| Formula | Symmetry | Case | Functional | Surface formation energy [J/m2] |
|---|---|---|---|---|
| orthorhombic InAl2AsSb2 | Imm2 | (010) face, 6.5 Å film | WC | 0.7 |